According to r2SCAN, substitutional Se on the O site in monoclinic hafnium(IV) oxide in P21/c (on the O site with 3 Hf neighbours at a mean 2.08 Å, net spin 1 μB at charge +3 and 0 μB at charge +2) (remark: it has rearranged away from the named sites; one charge is never the lowest (negative U); such values missed their lab check) has a relaxation energy (charge +3, from the geometry of charge +2) of 0.91 eV, a Huang Rhys factor (charge +3, from the geometry of charge +2) of 27, an effective phonon energy (charge +3, along the +3/+2 configuration coordinate) of 26 meV, a relaxation energy (charge +2, from the geometry of charge +3) of 0.98 eV, a Huang Rhys factor (charge +2, from the geometry of charge +3) of 34 and an effective phonon energy (charge +2, along the +3/+2 configuration coordinate) of 23 meV.